We ran r²SCAN on a two-dimensional crystal of InGa2TeSe2 (+1% uniaxial strain in its plane, at right angles to a shortest lattice vector) (remark: doubtful) and found that its E_vac − E_VBM is 5.47 eV.